First-principles data

an O vacancy near the interface of amorphous Al2O3 on β-Ga2O3(-201), 0.7 Å into the amorphous Al2O3 from interface 2 / TASK (remark: one site in one model; a lower structure may be missing; the same calculation in HSE06 missed its lab check) / transition level above valence band of β-Ga2O3 (+2/0): 3.20 eV
bare monoclinic-phase ZrO2 (-111) substrate, surface Zr atom (bonded to 6 O, and to O of the adsorbate; 1.1 Å below the adsorbate-free surface's top heavy atom; one of 3 alike) beside reacted Ti(OiPr)4 (split into C9H21O3Ti (on O and Zr) and C3H7O (on Zr)), θ = 0.56 nm⁻² / r2SCAN+rVV10 (remark: other products may be lower) / shortest bond length Zr-O: 2.07 Å / longest bond length Zr-O: 2.23 Å / bond length Zr-O (to the adsorbate): 2.28 Å
α-quartz SiO2(0001) with 9.7 geminal silanols per nm², N atom (in C6H20AlN3; bonded to H, 2 C and Al; donating an H bond to O; N-C 1.48 Å, N-Al 1.99 Å) of reacted Al(NMe2)3 (turned into C6H20AlN3 (with H2 from the slab, on O)), coverage 0.70 per nm² / PBEsol ΔSCF on r2SCAN+rVV10 geometries (remark: its lab check passed, but had no case like this; other products may be lower) / core-level N 1s binding energy (from the vacuum level of the adsorbate-free surface, calibrated to one measured line): 406.50 eV
θ-alumina, defect pair of substitutional hafnium on the aluminum site and interstitial hydrogen, charge -2, Cs symmetry, local vibrational mode: the 2nd highest of 3 / RPBE at r2SCAN's lattice / harmonic wavenumber (100-site cell, one k-point): 1458 cm-1
zinc-blende indium phosphide (F-43m), substitutional osmium on the indium site, spin state with total moment 0 μB for defect charge +1 and 1 μB for defect charge 0 / HSE06 (remark: such barriers missed their lab check, and real ones can be far lower) / Marcus capture barrier (electron capture at charge +1): 0.04 eV / classical capture barrier from the configuration-coordinate curves (hole capture at charge 0): 1.13 eV / Marcus capture barrier (hole capture at charge 0): 0.97 eV
amorphous multicomponent oxide with In, Ga and Zn cations in a mole ratio of 10:1:1, In atom (bonded to 5 O; to 6 O without the defect; 2.47 Å from the defect) at an O vacancy (charge +2; the missing O was bonded to 2 In and 1 Zn; nearest metals Zn at 1.7 Å, In at 2.5 Å, In at 2.6 Å, In at 3.4 Å and In at 3.5 Å) / r2SCAN (remark: not checked against measurements; a learned potential made the glass; without the cell's charged background, about 0.2 eV higher per unit of positive charge; with the core hole its sign may differ) / initial-state In 1s binding-energy shift (relative to its element's mean in the defect-free film): 0.33 eV / initial-state In 1s binding-energy shift (relative to the same atom without the defect): 0.28 eV
O_i point defect near the interface of a-Al2O3 on a-InGaZnO4, 0.5 Å inward from interface 2 in amorphous InGaZnO4, bonded to 1 O + 1 Zn at q = +2 and to 1 Al + 2 In + 1 Zn at q = -2 / TASK (remark: one site in one model; a metastable level in HSE06; the glass itself may hold the carrier; includes a wider rearrangement of the stack; not converged with the cell's size; its depth differs with its charge; the same calculation in HSE06 missed its lab check) / transition level above valence band of amorphous InGaZnO4 (-1/-2): 0.41 eV
amorphous multicomponent oxide with In, Ga and Zn cations in a mole ratio of 2:1:3, O atom (bonded to 3 In and 1 Ga; 3.06 Å from the defect) at interstitial H (charge +1; as a hydroxyl; nearest metals Ga at 2.4 Å, Zn at 2.6 Å, Zn at 2.7 Å, In at 2.7 Å and Ga at 3.0 Å) / r2SCAN (remark: not checked against measurements; a learned potential made the glass; without the cell's charged background, about 0.2 eV higher per unit of positive charge; with the core hole its sign may differ) / initial-state O 1s binding-energy shift (relative to its element's mean in the defect-free film): 0.03 eV / initial-state O 1s binding-energy shift (relative to the same atom without the defect): 0.16 eV
isolated Bi adatom on Pd(100) / transition-state theory on PBEsol (remark: the same calculation in r2SCAN+rVV10 missed its lab check on barriers; the prefactor is assumed, and may be tenfold off) / rate per path of exchange with a surface atom (25 °C): 9.2e-09 s⁻¹ / rate per path of exchange with a surface atom (100 °C): 0.00011 s⁻¹ / rate per path of exchange with a surface atom (250 °C): 5.2 s⁻¹ / rate per path of exchange with a surface atom (400 °C): 2000 s⁻¹
amorphous multicomponent oxide with In, Ga and Zn cations in a mole ratio of 3:2:1, Ga atom (neighbours O at 1.83, 1.83, 1.86 and 1.92 Å; nearest metal Zn at 2.90 Å; 2.47 Å from the defect) at interstitial H (charge +1; as a hydroxyl; nearest metals Ga at 2.5 Å, In at 2.6 Å, Ga at 2.6 Å, In at 2.7 Å and In at 2.8 Å) / HSE06 ΔSCF on r2SCAN geometries (remark: not checked against measurements; a learned potential made the glass; without the cell's charged background, about 0.2 eV higher per unit of positive charge) / core-level Ga 2p binding-energy shift (relative to its element's mean in the defect-free film): -0.07 eV
B4 zinc oxide, defect pair of substitutional silver on the zinc site and substitutional sodium on the zinc site, ground-state configuration in each charge state / DD-r2SCAN (remark: the pair may not be bound; not checked against measurements) / relaxation volume (charge -2, Fermi level at the valence band top): 11.5 Å³ / relaxation volume (charge -2, Fermi level at the conduction band bottom): 6.5 Å³ / slope of the formation energy with tensile biaxial strain in the (001) plane (charge -2, Fermi level at the valence band top): -132 meV/% / slope of the formation energy with tensile strain under uniaxial stress along [100] (charge -2, Fermi level at the valence band top): -36 meV/%
Pca2₁ HfO2 with Sc on 12.5% and Mo on 6.25% of the cation sites, at zero stress, one Hf26Sc4Mo2O64 SQS realization, spatially uniform switching, roles of polar and spacer layers exchanged / r2SCAN (remark: not checked against measurements; another path to the same state is lower) / switching barrier: 33.6 meV per formula unit
crystalline BAs (F-43m) containing 6.25 Be_B impurities per hundred B sites (2.3×10²¹ cm⁻³), neutral dopants in a periodic supercell, undoped r2SCAN lattice parameters, without SOC / HSE06 on r2SCAN geometries (remark: not checked against measurements) / shift of the valence band edge on doping (aligned at the host's cores): 0.308 eV / spectral weight kept by the valence band edge: 95 % / share of the valence band edge on Be: 4.0 % / shift of the conduction band edge on doping (aligned at the host's cores): 0.158 eV / spectral weight kept by the conduction band edge: 98 % / share of the conduction band edge on Be: 1.8 %
substitutional C on an O site near the amorphous HfO2/amorphous InGaZnO4 interface, a-InGaZnO4 side of interface 2, d = 1.0 Å / r2SCAN (remark: one site in one model; one charge is only metastable; the glass itself may hold the carrier; the same calculation in HSE06 missed its lab check) / transition level above valence band of amorphous InGaZnO4 (+4/-2): 2.39 eV / transition level above valence band of amorphous InGaZnO4 (0/-1): 2.37 eV / transition level above valence band of amorphous InGaZnO4 (-1/-2): 2.36 eV
low-density amorphous InGaZnO4 (5.24 g/cm³), O atom (neighbours Ga at 1.81 Å (which has 4 O), Zn at 1.93 Å (4 O), Zn at 1.95 Å (4 O)), non-defective cell, melt-quench realization 5, spectrum broadened by 1 eV, photon energies calibrated using the experimental ZnO peak / r2SCAN with a full core hole (remark: such values missed their lab check; a learned potential made the glass) / onset of the O K-edge absorption (where the cross-section reaches 0.25 Mb): 532.20 eV / centroid of the O K-edge absorption (over 528 to 548 eV): 538.85 eV / peak energy of the O K-edge absorption (1st of 3 peaks): 533.9 eV / peak energy of the O K-edge absorption (2nd of 3 peaks): 536.6 eV / peak energy of the O K-edge absorption (3rd of 3 peaks): 538.6 eV
interstitial O2 molecule in amorphous In-Ga-Zn oxide (In:Ga:Zn = 5:1:3), at a site beside a void where it rests at charge 0 as a triplet O2 molecule, with O bonded to Zn at 2.18 Å, Zn at 2.28 Å, and O bonded to In at 2.60 Å / r2SCAN (remark: a learned potential made the glass; not checked against measurements, and a related check on crystals missed; one site in one model) / transition level below conduction band (-1/-2): 0.08 eV
amorphous In-Ga-Zn oxide (In:Ga:Zn = 3:1:2), O atom (bonded to 2 In and 2 Zn; 3.01 Å from the defect) at an O vacancy holding one H (charge +1; as H on metal; the missing O was bonded to 3 In and 1 Ga; nearest metals Ga at 1.9 Å, In at 2.2 Å, In at 2.3 Å, In at 2.7 Å and Zn at 3.0 Å) / LAK on r2SCAN geometries (remark: such values missed their lab check; a learned potential made the glass) / quadrupole coupling C_Q of ¹⁷O: 1.44 MHz
atomic O on the Si-terminated C49-TiSi2(021) surface, axes a < c < b, the most weakly bound atom of an adsorbed layer of 9.8 O atoms/nm² (8 per cell), with the others left on the surface, most stable site / rev-vdW-DF2 (remark: the real surface would probably be partly covered by its own adatoms; the layer reconstructs the surface, and other reconstructions may be lower) / largest displacement of a host atom (in the cell, from all its O atoms together): 1.53 Å / strain energy of the host lattice (in the cell, from all its O atoms together): 5.37 eV
a-GaZnO (Ga:Zn = 1:2), Zn atom (bonded to 5 O; to 4 O without the defect; 3.40 Å from the defect) at interstitial H (charge -1; as a hydroxyl; nearest metals Ga at 2.4 Å, Ga at 2.5 Å, Zn at 2.8 Å, Ga at 2.8 Å and Zn at 3.3 Å) / HSE06 on r2SCAN geometries (remark: such values missed their lab check; a learned potential made the glass; it may ionize in a larger cell; metals trap two of the electrons, and in HSE06 such forms are almost never as stable as charge +1; includes a lasting rearrangement of the glass) / quadrupole coupling C_Q of ⁶⁷Zn: -21.3 MHz
gaseous AlCl2(NC4H8), name: dichloro(pyrrolidino)aluminium / binary-encounter-Bethe (BEB) theory on G0W0 levels//ωB97X-D3(BJ) (remark: not checked against measurements) / total electron-impact ionization cross section at 10 eV: 0.133 Å² / total electron-impact ionization cross section at 12 eV: 0.448 Å² / total electron-impact ionization cross section at 15 eV: 3.00 Å² / total electron-impact ionization cross section at 20 eV: 8.22 Å² / total electron-impact ionization cross section at 30 eV: 15.6 Å² / total electron-impact ionization cross section at 50 eV: 21.4 Å²
hexafluoroacetylacetone (enol) adsorbed on hydroxylated β-Ga2O3(010), with 5.8 terminal OH and 5.8 bridging OH per nm², molecular adsorption, coverage 0.73 nm⁻² / r2SCAN+rVV10 (remark: not checked against measurements) / adsorption energy (negative if bound): -1.19 eV
Cl-modified Al(100) (6.3 Cl nm⁻² added to the bare surface), recoil ejection of AlCl from the surface, kick along the outward normal to the group fragment of 1 Al and 1 Cl as a whole with ligands that it shared with its neighbours, which has 7 Al-Al and 1 Cl-Al bonds to the surface and whose Al lies 5.03 Å below the highest atom, 1.27 nm² cell at 0 K / PBEsol on r2SCAN geometries (remark: the same calculation in r2SCAN missed its lab check on differences between elements' cohesive energies) / frozen-atom removal energy (to take neutral fragment of 1 Al and 1 Cl far away with every atom frozen): 4.08 eV
wet-etch step in which HF2⁻, with NH4⁺ present, breaks the Si-Si bond of Si(OH)-Si at a corner of a ten-atom silicon cluster terminated by H (cluster model of the (111) Si face), in aqueous solution, associative route in 1 M pre-associated etchant with 3 extra explicit solvent waters / ωB97M-V/SMD//B3LYP-D4 (remark: this method missed its lab check) / gas-phase electronic part of the Gibbs energy barrier at 25 °C: 22.2 kJ/mol / continuum solvation part of the Gibbs energy barrier at 25 °C: 5.2 kJ/mol / zero-point part of the Gibbs energy barrier at 25 °C: -6.3 kJ/mol / thermal enthalpy part of the Gibbs energy barrier at 25 °C: -0.4 kJ/mol / entropic (-TΔS) part of the Gibbs energy barrier at 25 °C: 54.8 kJ/mol
InAlP2 (P-4m2) with Si on 6.25% of the Al sites (6.8×10²⁰ cm⁻³), ordered alloy, periodic array of neutral dopants, at the undoped r2SCAN lattice / r2SCAN (remark: not checked against measurements) / change from spin-orbit coupling in the Fermi level's depth in the band (undoped host with as many electrons in rigid bands): 0.024 eV